Computed values

* InGaZnO4 with an amorphous structure, Zn atom (neighbours O at 1.92, 1.99, 2.25 and 2.37 Å; H at 1.72 Å; nearest metal Ga at 3.03 Å; 1.72 Å from the defect) at an O vacancy holding one H (charge +1; as H on metal; the missing O was bonded to 3 In and 1 Zn; nearest metals Zn at 2.1 Å, In at 2.1 Å, In at 2.6 Å, In at 2.8 Å and Ga at 3.0 Å): HSE06 ΔSCF on r2SCAN geometries (remark: not checked against measurements; a learned potential made the glass; the structure isn't a minimum in HSE06; without the cell's charged background, about 0.2 eV higher per unit of positive charge) Zn 2p binding energy relative to the average for zinc in the defect-free film 0.22 eV